HSE06 gives cubic TiV₂Ir (F4̄3m, no. 216) (remark: doubtful: it includes the strain energy of another functional's geometry) an E_f of -0.6 eV/atom.
PET-MAD-S 1.6 (machine-learned potential) gives tetragonal LaPdZnGe₂ (I4̄m2, no. 119) (+1% biaxial strain in the (110) plane) (remark: without LO-TO splitting) a top zone-centre optical mode of 208 cm⁻¹.
SCAN0 predicts that rhombohedral Li₄SrAs₂ (R3̄m, no. 166) has a calculated direct gap E_g,dir of 3.078 eV.
PBEsol predicts that tetragonal Sc₂RuSn (P4/mmm, no. 123) has a density of states N(E) averaged over approximately E_F ± 0.2 eV of 0.368 states/eV per atom, a Fermi velocity averaged over the Fermi surface of 4.527 10⁵ m/s, a modulus of rigidity (Hill average) of 36.37 GPa, a modulus of elasticity (Hill average) of 96.41 GPa, an elastic stiffness coefficient c11 of 201.6 GPa and an elastic stiffness coefficient c12 of 40.30 GPa.